DFT results

Calculations on gaseous CoF4⁺ (septet, cation of: cobalt tetrafluoride) with ωB97M-V//ωB97X-D3(BJ) (remark: the triplet is spin-contaminated, so the true gap may differ much; a ground state's spin is unsure) yield an electronic energy of the triplet relative to the septet of 0.35 eV.